Compound; Space group; Case; Theory; Specific surface energy [J/m^2]
AuGa(001); Pnma; film thickness 12.9 Å; PET-OMAD-S (machine-learned potential); 0.96